Simulation summary

CdHg2ZnS4 (space group P3m1), (11-20) surface, 6.1 Å film; HSEsol; ionization potential 6.48 eV
VCsCl6 (space group C2/m), (010) slab, 13.8 Å film; HSE03; ionization potential 7.82 eV